{"compound": "Cs₅RbF₆", "space_group": "C2/m", "method": "r²SCAN shifted to the HSE06 gap", "E_onset (direct absorption, α = 1/μm) [eV]": 7.66, "computed blueshift of the absorption onset from the bandgap [eV]": 0.37, "E_onset (direct absorption, α = 10/μm) [eV]": 8.42, "direct optical absorption coefficient α at λ = 589 nm [per μm]": 0.00, "ideal PCE at 0.5 μm absorber thickness (direct transitions only) [%]": 0.0}
{"compound": "Ca₂Zn₆Ge₃", "space_group": "P6̄2m", "method": "r²SCAN", "average Ca Bader charge [e]": 1.40, "average Zn Bader charge [e]": 0.03, "average Ge Bader charge [e]": -0.99}
{"compound": "HfTiInC", "space_group": "P6̄m2", "method": "r²SCAN", "unscreened plasma frequency [eV]": 3.83, "square root of the mean-square Fermi velocity [×10⁵ m/s]": 5.99, "interconnect figure of merit ρλ [×10⁻¹⁶ Ω m²]": 20.6, "minimum plasma energy ħω_p [eV]": 1.78, "largest principal value of ωp [eV]": 4.52, "electrical resistivity times electron mean free path (ρ·λ) for transport along the best axis [×10⁻¹⁶ Ω m²]": 15.0}
{"compound": "Ba₂PuNbO₆", "space_group": "C2/m", "method": "HSE", "computed band-gap energy [eV]": 1.7}
{"compound": "Li₂TcF₇", "space_group": "C2/c", "method": "r²SCAN", "E_form [eV/atom]": -2.7}
{"compound": "ScTiN₂", "space_group": "P4/mmm", "method": "r²SCAN", "L* (CIELAB colour)": 49, "CIE a*": 6, "yellowness (b*)": -6, "CIELAB chroma C*": 9}
{"compound": "LaRh₄O₈", "space_group": "R3̄m", "method": "r²SCAN", "stiffness coefficient c11 [GPa]": 282, "stiffness coefficient c12 [GPa]": 96.6, "stiffness coefficient c13 [GPa]": 66.6, "stiffness coefficient c33 [GPa]": 131, "stiffness coefficient c44 [GPa]": 39.0, "stiffness coefficient c14 [GPa]": -16.9}
{"compound": "NiPS₄", "space_group": "C2/m", "method": "r²SCAN+rVV10", "V/N [A^3/atom]": 17}